First-principles data

SnS in P21/m by PBEsol -> calculated smallest direct gap 0.810 eV; vs experimental value: SnS (α, orthorhombic): smallest direct gap 1.3 eV
MnAgCuAl in F-43m by LDA (remark: doubtful: it includes the strain energy of another functional's geometry) -> formation energy 0.1 eV per atom
Hf2MnTe4 in C2/m by r²SCAN -> density 8.180 g/cm³, mean distance to the nearest neighbour 2.855 Å, lattice constant a 15.07 Å, lattice constant b 3.993 Å, lattice constant c 7.027 Å, β of the conventional cell 117.7 °
Hf4CdGaN2 in P-6m2 by HSE06 -> calculated band gap 0.0 eV
MnCr2Co3 in C2/m by r²SCAN+rVV10 -> calculated band gap 0.0 eV
Ag2Al in Pmmn by MS0 -> density of states within about 0.2 eV of the Fermi level 0.306 states/eV per atom
CrSbS4, sheet by HSE06 (remark: not the ground state; doubtful: this k-mesh is coarse for a metal) -> work function 6.9 eV
UFe2Si2 in I4/mmm by SevenNet-l3i5 (machine-learned potential) -> volume 14 Å³ per atom
Ga7P2As3Sb2 in Cm by GFN1-xTB (tight binding) -> volume 25 Å³ per atom
ScZr2NbC4 in Cmmm by HSE06 (remark: doubtful: it includes the strain energy of another functional's geometry) -> energy relative to the P2/m order -10.56 meV/atom
In2Ga4Te5Se in Cm by r²SCAN+D3(BJ) -> hole mass (harmonic mean over directions) 0.359 m_e
ScTiTaO6 in P-31c by MN15 -> calculated smallest direct gap 6.716 eV
Hf4ZrTiN4O6 in Cm, at 4 GPa by PBEsol -> onset of strong absorption (10 per μm) 2.632 eV, reflectance at 589 nm 22.32 %, refractive index at 589 nm 2.791, extinction coefficient at 589 nm 0.000, refractive index at 193 nm 2.362, extinction coefficient at 193 nm 1.399
SiCl2F3I in Cmce, at 0.5 GPa by rVV10 -> calculated band gap 1.8 eV
Li2MgSiS2Te2 in C2 by PBEsol (remark: doubtful) -> electron effective mass 0.52 electron masses
Cd2SnSTeSe in Cmcm by mTASK -> density of states within about 0.4 eV of the Fermi level 0.137 states/eV per atom
Al5InNP3As2 in Pm by PBEsol -> bulk modulus 83 GPa
RbCaSbI6 in P312 by r²SCAN -> electron effective mass 1.15 electron masses
ScRuCuSn in F-43m by HSE06 -> calculated band gap 0.0 eV
FeZn12 in Im-3 by PET-OMat-S (machine-learned potential) -> lowest optical phonon at the zone centre (negative if imaginary) 64.43 cm⁻¹
Nb3WSe6 in R3 by r²SCAN -> density 7.536 g/cm³, mean distance to the nearest neighbour 2.576 Å, lattice constant a 6.262 Å, lattice constant c 18.23 Å, mean distance from the Se site to its 4 nearest neighbours 2.602 Å
HfSnS4 in C2/m by LDA -> density of states within about 0.2 eV of the Fermi level 0.145 states/eV per atom
Al2Zr2Se3S3 in Pm by LDA (remark: doubtful: it includes the strain energy of another functional's geometry) -> formation energy -1.1 eV per atom
CuCdAlS3 in Cm by evGW0@r²SCAN -> calculated band gap 1.6 eV